DFT results

## Ag2Cr2TiS6 (P-31m)
r2SCAN results
electric field gradient V_zz at Ti: -0.029 ×10²¹ V/m²
η of the EFG at Ti: 0.00
magnitude of the Ti quadrupole coupling constant: 0.175 MHz
highest nuclear quadrupole resonance frequency of titanium: 0.038 MHz

## KAuBr2 (R-3m)
r²SCAN+rVV10 results
electric field gradient V_zz at Au: -36.1 ×10²¹ V/m²
η of the EFG at Au: 0.00

## Ho3Os4Ge13 (Pm-3n)
r2SCAN results
electric field gradient V_zz at Os: 3.20 ×10²¹ V/m²
η of the EFG at Os: 0.00
magnitude of the Os quadrupole coupling constant: 66.5 MHz
highest nuclear quadrupole resonance frequency of osmium: 33.2 MHz

## IrPtB (P2_1/m)
r2SCAN results
electric field gradient V_zz at Ir: -7.52 ×10²¹ V/m²
η of the EFG at Ir: 0.22
magnitude of the Ir quadrupole coupling constant: 148 MHz
highest nuclear quadrupole resonance frequency of iridium: 74.8 MHz
electric field gradient V_zz at Pt: -4.83 ×10²¹ V/m²
η of the EFG at Pt: 0.27

## Pd5Au2Ga (I4/mmm)
r2SCAN results
electric field gradient V_zz at Au: 1.74 ×10²¹ V/m²
η of the EFG at Au: 0.00
magnitude of the Au quadrupole coupling constant: 23.0 MHz
highest nuclear quadrupole resonance frequency of gold: 11.5 MHz

## Hf2ZrIrCu2Al3 (Amm2)
r2SCAN results
electric field gradient V_zz at Ir: -13.9 ×10²¹ V/m²
η of the EFG at Ir: 0.06
magnitude of the Ir quadrupole coupling constant: 274 MHz
highest nuclear quadrupole resonance frequency of iridium: 137 MHz

## Ba2Pd6PtSi (C2/m)
r2SCAN results
electric field gradient V_zz at Pt: -22.0 ×10²¹ V/m²
η of the EFG at Pt: 0.07

## La5Sc (P-62m)
r2SCAN results
electric field gradient V_zz at Sc: -0.06 ×10²¹ V/m²
magnitude of the Sc quadrupole coupling constant: 0.323 MHz
highest nuclear quadrupole resonance frequency of scandium: 0.069 MHz